Calculated properties

## the aqueous equilibrium [In(C4H4O6)(H2O)4]⁺ + H2O ⇌ [In(C4H4O6)(OH)(H2O)4] + H⁺, ligand, in any protonation state: L-tartrate
r2SCAN-D4/SMD//B3LYP-D4 with 12 explicit outer waters results
remark: the same calculation in ωB97M-V/SMD missed its lab check; the method's mean absolute error on like measurements is 2.6 log units
pKa at 25 °C: -0.5